r²SCAN with semicore states run on underdense amorphous InGaZnO4 of density 5.24 g/cm³, O atom (bonded to 1 In, 1 Ga and 2 Zn at 1.88 to 2.29 Å), undefected host, quenched structure no. 1 (remark: such values missed their lab check; a learned potential made the glass) finished: quadrupole coupling C_Q of ¹⁷O = 1.87 MHz